1. MnInPO4 (Pna21): r²SCAN+U maximum magnetic moment on an individual atom 4.07 μB, μ_0M_s 0.00 T, energy of the lowest non-ferromagnetic order relative to the ferromagnetic state -5 meV per magnetic atom